First-principles data

Crystal & Symmetry & Functional & E$_{mix}$ (ref. Ba$_2$HgAs$_2$ and Ba$_2$HgP$_2$, both Cmc21) [meV atom⁻¹] \\
\hline
ordered Ba$_2$HgAs$_{1.5}$P$_{0.5}$ & Cm, #8 & HSE06 & -2.345 \\